First-principles data

reaction Ni(EtCp)* + H* → Ni* + EtCpH* on Al-terminated Ni2Al3(10-11), EtCpH: 1-ethylcyclopentadiene | harmonic transition-state theory on optB88-vdW//rev-vdW-DF2 (remark: the same calculation in rev-vdW-DF2 missed its lab check on barriers; the surface itself rearranges; the saddle is only one stage's, and another may be higher; DFT didn't follow the whole path) | log10 k_fwd (s⁻¹ per site, unit coverages) at 200 °C -17.8 | log10 k_fwd (s⁻¹ per site, unit coverages) at 300 °C -12.6 | log10 k_fwd (s⁻¹ per site, unit coverages) at 400 °C -9.0
dissociation of adsorbed Ir(CH2CHCH2)3 into adsorbed Ir(CH2CHCH2)2(CH2CCH2) and H on NH-precovered Ir(211) (7.7 NH per nm²), periodic surface cell of 1.82 square nanometres | harmonic transition-state theory on rev-vdW-DF2 (remark: this method missed its lab check on clean surfaces' barriers; may be too fast, as any rise to the separated fragments isn't counted) | lg(k_fwd/s⁻¹) at 200 °C 6.6 | lg(k_fwd/s⁻¹) at 300 °C 7.6 | lg(k_fwd/s⁻¹) at 400 °C 8.4 | log10(reaction probability per collision from the gas) at 300 °C, site blocking by the layer ignored 0.0
the reaction Ti(N(CH3)2)2Cl2* → Ti(CH3NCH2)(N(CH3)2)Cl2* + H* on Al-terminated γ-TiAl(110) precovered with 5.8 C2H5 per nm², 1.37 nm² cell | harmonic transition-state theory on optB88-vdW//rev-vdW-DF2 (remark: the same calculation in rev-vdW-DF2 missed its lab check on clean surfaces' barriers; the surface itself rearranges; may include a further rebuilding of the surface; may be too fast, as any rise to the separated fragments isn't counted) | lg(k_fwd/s⁻¹) at 200 °C -7.9 | lg(k_fwd/s⁻¹) at 300 °C -4.4 | lg(k_fwd/s⁻¹) at 400 °C -1.9 | log10(reaction probability per collision from the gas) at 300 °C, site blocking by the layer ignored -15.4
the reaction SiH4* + F* → SiH3* + HF* on Si-terminated tetragonal MoSi2(112) precovered with 16.9 F per nm², 1.24 nm² cell | harmonic transition-state theory on rev-vdW-DF2 (remark: this method missed its lab check on clean surfaces' barriers; the surface itself rearranges; the layer has a lower arrangement that the search missed; the layer rearranges into a lower form than its reference; may include a further rebuilding of the surface; the barrier may be too low, as DFT didn't follow the whole path) | log10 k_fwd (s⁻¹ per site, unit coverages) at 200 °C -14.3 | log10 k_fwd (s⁻¹ per site, unit coverages) at 300 °C -9.6 | log10 k_fwd (s⁻¹ per site, unit coverages) at 400 °C -6.3
reaction Hf(N(CH3)2)4(NH2)* → Hf(HN(CH3)2)(N(CH3)2)3(NH)* on Hf/N-terminated HfN(100) | harmonic transition-state theory on RPBE//rev-vdW-DF2 | lg(k_fwd/s⁻¹) at 200 °C 0.2 | lg(k_fwd/s⁻¹) at 300 °C 2.3 | lg(k_fwd/s⁻¹) at 400 °C 3.8 | log10(k_−1/s⁻¹), reverse step, T = 300 °C 3.1
Si3H8* → SiH3SiH2* + SiH3* over NiSi(111) terminated by Ni and Si, PF3 precoverage 2.6 nm⁻², periodic surface cell of 1.16 square nanometres | harmonic transition-state theory on RPBE//rev-vdW-DF2 (remark: an adsorbed state may be short-lived; the layer rearranges into a higher form than its reference, and a lower one may exist; a lower path, on which other bonds change too, may exist; the reactant is unbound in this method, so this means little) | lg(k_fwd/s⁻¹) at 200 °C -4.9 | lg(k_fwd/s⁻¹) at 300 °C -2.1 | lg(k_fwd/s⁻¹) at 400 °C -0.1
AlClI2* → AlI2* + Cl* on a CoAl(110) slab (Al/Co-terminated) with a preadsorbed Cl coverage of 6.6 nm⁻², periodic surface cell of 0.91 square nanometres | harmonic transition-state theory on rev-vdW-DF2 (remark: this method missed its lab check on clean surfaces' barriers; the layer rearranges into a higher form than its reference, and a lower one may exist; the program warned about an electronic state; no saddle was found on the path; may be too fast, as any rise to the separated fragments isn't counted) | lg(k_fwd/s⁻¹) at 200 °C 6.5 | lg(k_fwd/s⁻¹) at 300 °C 7.8 | lg(k_fwd/s⁻¹) at 400 °C 8.7
reaction SiBr* + H* → HBr* + Si* on Si-terminated ZrSi2(021) (axes c < a < b) | harmonic transition-state theory on r²SCAN+rVV10//rev-vdW-DF2 (remark: the same calculation in rev-vdW-DF2 missed its lab check on barriers; only an estimate, as no saddle converged) | log10 k_fwd (s⁻¹ per site, unit coverages) at 200 °C -6.7 | log10 k_fwd (s⁻¹ per site, unit coverages) at 300 °C -3.3 | log10 k_fwd (s⁻¹ per site, unit coverages) at 400 °C -0.9 | log10(k_rev/s⁻¹) at 300 °C, per site at unit coverages 11.3